{"formula": "monoclinic Hf1 O7 Si2 Sn1", "sg": "C2", "xc": "r2SCAN", "volume [Å³ per atom]": 12.7}